{"formula": "(101̄1)-oriented Pt₃Pd₂Zn₄ surface", "sg": "P3̄m1", "case": "film thickness 10.1 Å", "xc": "r2SCAN+rVV10+SOC", "WF [eV]": 4.56}
{"formula": "(112̄0)-oriented Ba₂MgAu surface", "sg": "R3m", "case": "film thickness 19.0 Å", "xc": "HISS", "calculated bandgap energy [eV]": 0.00}
{"formula": "Co₄PdAl₅", "sg": "P4/mmm", "xc": "DFT (r2SCAN)", "DOS within ~0.2 eV of EF [states/eV per atom]": 0.302}
{"formula": "Sc2BiS", "sg": "R-3m", "xc": "MACE-MPA-0 (machine-learned potential)", "ΔHf [eV per atom]": -1.22}
{"formula": "ZrNi2Ge3", "sg": "I4/mmm", "xc": "DFT (LDA)", "DOS within ~0.4 eV of EF [states/eV per atom]": 0.415}
{"formula": "In₃Ga₃P₂Sb₄", "sg": "C222", "xc": "DFT (r2SCAN)", "ΔHf [eV per atom]": -0.23}
{"formula": "(112̄0)-oriented In₃GaAsSb₃ surface", "sg": "R3m", "case": "film thickness 8.9 Å", "xc": "DFT (r2SCAN)", "calculated direct gap Eg,dir [eV]": 1.054}
{"formula": "(010)-oriented Ca₂PdCuAl₄ surface", "sg": "Amm2", "case": "film thickness 10.4 Å", "xc": "HISS", "calculated bandgap energy [eV]": 0.00}